Simulation summary

According to ωB97X-V, the transition state of the gas-phase silylation NiCl2 + SiH2Cl2 → Ni(SiHCl2)Cl + HCl (singlet path) has a length of the breaking Ni–Cl bond of 2.09 angstrom, a Mayer bond index of the breaking Ni···Cl bond of 0.85, a length of the breaking H–Si bond of 2.50 angstrom, a Mayer bond index of the breaking H···Si bond of 0.07, a Ni-Si distance (forming bond) of 2.26 angstrom and a Mayer bond order between the bond-forming Ni and Si atoms of 0.70.